formula  case  method  remark  distance from Hf to its nearest bonded O neighbour [Å]  distance from Hf to its farthest bonded O neighbor [Å]  Hf–N bond length to the adsorbate [Å]
bare monoclinic HfO2(-111)  surface Hf atom (bonded to 6 O, and to N of the adsorbate; 1.0 Å below the adsorbate-free surface's top heavy atom; one of 3 alike) beside the adsorbed product of the step Hf(NEtMe)4 → Hf(NEtMe)3* + NEtMe*, coverage 0.76 per nm²  r²SCAN+rVV10  the product may have lower forms  2.05  2.24  2.35